With DFT (r2SCAN), we obtain for NaLiU₂S₅ (I4/m, #87) an electron density of states mass of 6.2 m_e, an effective density of conduction states at 300 K of 3.9e+20 per cm³, a distance to the next conduction band of its spin of 0.00 eV, a hole mass of 6.8 m_e, a hole density of states mass of 4.6 m_e and an effective density of valence states at 300 K of 2.5e+20 per cm³.

With r²SCAN+rVV10, we obtain for Ge4Te3Se (R3m) a bulk modulus of 38 GPa.

Calculations on ordered Hf₀.₅Ti₀.₅Cl₃ (P-31c, #163) with r²SCAN+U+rVV10 yield a mean Bader basin volume (Hf) of 11.4 Å³, a mean Bader basin volume (Ti) of 11.6 Å³ and a mean Bader basin volume (Cl) of 29.5 Å³.

With DFT (r2SCAN), we obtain for La₂InO₂ (I4/mmm, #139) an elastic constant (C11) of 116 GPa, an elastic constant (C12) of 35.5 GPa, an elastic constant (C13) of 33.2 GPa, an elastic constant (C33) of 77.7 GPa, an elastic constant (C44) of 22.2 GPa and an elastic constant (C66) of 52.4 GPa.

With r²SCAN+U, we obtain for RbU2O6 (Imma) a mean electron mass of 30.00 m_e.

With DFT (r2SCAN), we obtain for Li₂TbSbS₄ (P2/m, #10) a nearest neighbours (Li–S) of 2.72 Å, a nearest neighbours (Sb–S) of 2.74 Å and a nearest neighbours (Tb–S) of 2.74 Å.

With r²SCAN+rVV10, we obtain for Rb2LaPuTe4 (P2/m) a hole mass (along b) of 0.22 m_e, a hole mass (at 7° from a) of 0.90 m_e and a hole mass (at 7° from the normal to the ab plane) of 3.7 m_e.

With r²SCAN+U, we obtain for MnTi₂O₅ (Cmcm, #63) a bulk modulus of 179 GPa.